r2SCAN+rVV10 run on Al₂SnTe (space group I4̄2d, tetragonal), (101) face, terminated by a half layer of Al over Te, from the bulk band edges finished: E_vac − E_VBM = 5.1 eV
r2SCAN with HSE06 band edges run on Ba2Ga6O11 (space group Pnnm), Ba vacancy, site 4g at 0.03 0.15 0, in the growth that favours it most (remark: further charges may be stable) finished: formation energy E_f of the defect with charge -1 for a Fermi level at the top of the valence band = 5.23 eV, formation energy E_f of the defect with charge -2 for a Fermi level at the top of the valence band = 6.54 eV